Compound  Case  Theory  Shortest Y–H distance [Å]  Shortest Y–C distance [Å]
gaseous YH(tBu)2⁺  doublet, rearranged, cation of: bis(tert-butyl)hydridoyttrium  ωB97X-D3(BJ)  1.954  2.225